Computed values

Crystal  Space group  System  Method  Remark  Result  observed
NbAu2  P6/mmm  -  HSE  -  density of states within about 0.4 eV of the Fermi level 0.241 states/eV per atom  -
Ca4SnP  P4/mmm  -  DFT-LDA  -  density of states within about 0.4 eV of the Fermi level 0.397 states/eV per atom; highest zone-centre vibration of the computed cell 223.9 cm⁻¹  -
Au  Fm3̄m  -  vdW-DF2  -  density of states within about 0.4 eV of the Fermi level 0.302 states/eV per atom; Drude plasma energy (mean over directions) 8.416 eV; resistivity times mean free path, ρλ (mean over directions) 9.474 10⁻¹⁶ Ω m²  plasma energy = 8.83 eV (optical constants)
Sc₆In₃PN₂  C2/m  -  HSE  -  density of states within about 0.4 eV of the Fermi level 0.324 states/eV per atom; shear modulus (Hill average) 60.28 GPa; Young's modulus (Hill average) 149.1 GPa; highest zone-centre vibration of the computed cell 451.5 cm⁻¹; energy of mixing from Sc2InN and Sc2InP in the R-3m structure 31.27 meV/atom; Poisson's ratio (Hill average) 0.237  -
HfZrAl  Pm  -  BEEF-vdW  -  density of states within about 0.4 eV of the Fermi level 0.790 states/eV per atom; energy of mixing from Zr2Al and Hf2Al in the P-62m structure 10.02 meV/atom  -
CrCuAl  P4/nmm  -  r²SCAN  -  density of states within about 0.4 eV of the Fermi level 0.416 states/eV per atom  -
half-Heusler CuMgSb  F-43m  -  HSE  doubtful  density of states within about 0.4 eV of the Fermi level 0.082 states/eV per atom  -
LaYInGe  Amm2  -  GGA-PBEsol  -  density of states within about 0.4 eV of the Fermi level 0.767 states/eV per atom; highest zone-centre vibration of the computed cell 176.7 cm⁻¹  -
YSc₃C₂  R3̄m  -  SCAN  -  density of states within about 0.4 eV of the Fermi level 0.673 states/eV per atom  -
K₂AuCl₄  P4/mmm  -  MS-PBEl  doubtful: a missing or small moment may come from starting with too little spin, or none  density of states within about 0.4 eV of the Fermi level 0.360 states/eV per atom  -
Ni₃PdTl₈  Pm3̄m  -  SCAN  doubtful  density of states within about 0.4 eV of the Fermi level 0.517 states/eV per atom  -
BaAu2Si2  Fmmm  -  optB88-vdW  -  density of states within about 0.4 eV of the Fermi level 0.369 states/eV per atom  -
YMoO4  C2/c  -  GGA-PBEsol  -  density of states within about 0.4 eV of the Fermi level 0.328 states/eV per atom; spin polarisation near the Fermi level 67.47 %; shear modulus (Hill average) 72.43 GPa; Young's modulus (Hill average) 189.5 GPa; highest zone-centre vibration of the computed cell 790.2 cm⁻¹; Poisson's ratio (Hill average) 0.308  -
TaNbNi  Cmmm  -  GGA-PBEsol  -  density of states within about 0.4 eV of the Fermi level 0.854 states/eV per atom; shear modulus (Hill average) 68.84 GPa; Young's modulus (Hill average) 186.1 GPa; highest zone-centre vibration of the computed cell 244.5 cm⁻¹; energy of mixing from Ta2Ni and Nb2Ni in the Fmmm structure -1.635 meV/atom; Poisson's ratio (Hill average) 0.351  -
AuCu4InSn2  Pmm2  -  DFT-LDA  -  density of states within about 0.4 eV of the Fermi level 0.396 states/eV per atom  -
La6As2Se3S  C2  on the lattice of La6P2Se3S  HSEsol  -  density of states within about 0.4 eV of the Fermi level 0.363 states/eV per atom  -
MnFeNi₄Cu₂N₂  I4/mmm  -  r²SCAN  not the ground state  density of states within about 0.4 eV of the Fermi level 0.648 states/eV per atom; spin polarisation near the Fermi level -31.08 %; highest zone-centre vibration of the computed cell 631.1 cm⁻¹; largest spin moment on one atom 3.301 μB; energy of mixing from MnNi2CuN and FeNi2CuN in the P4/mmm structure -3.068 meV/atom  -
Ta₂NbN₃  P6̄2c  -  HSE  -  density of states within about 0.4 eV of the Fermi level 0.082 states/eV per atom; shear modulus (Hill average) 205.4 GPa; Young's modulus (Hill average) 510.0 GPa; highest zone-centre vibration of the computed cell 698.9 cm⁻¹; energy of mixing from TaN and NbN in the P-62m structure 0.032 meV/atom; Poisson's ratio (Hill average) 0.241  -
CTiV  P3̄m1  m/n superlattice, m = 2, n = 2  GGA-PBEsol  -  density of states within about 0.4 eV of the Fermi level 0.828 states/eV per atom; shear modulus (Hill average) 96.03 GPa; Young's modulus (Hill average) 245.1 GPa; elastic constant C11 412.7 GPa; elastic constant C12 86.07 GPa; elastic constant C13 73.18 GPa  -
CrMo₂Os₆Si₃  Immm  -  OFR2  -  density of states within about 0.4 eV of the Fermi level 0.848 states/eV per atom  -
Lu₂AgP₂O  C2/m  -  AM05  -  density of states within about 0.4 eV of the Fermi level 0.076 states/eV per atom  -
4Hb-TaS2  P63/mmc  -1.5% biaxial strain in the (11-20) plane  r2SCAN+D3(BJ)  -  density of states within about 0.4 eV of the Fermi level 0.501 states/eV per atom; energy relative to the unstrained cell 3.489 meV/atom; mean in-plane stress, positive in tension -1.994 GPa  -
YZn₂Ga₂  Fmmm  -  DFT-LDA  -  density of states within about 0.4 eV of the Fermi level 0.244 states/eV per atom  -
CoSi  Pnma  -  r²SCAN  -  density of states within about 0.4 eV of the Fermi level 0.468 states/eV per atom  -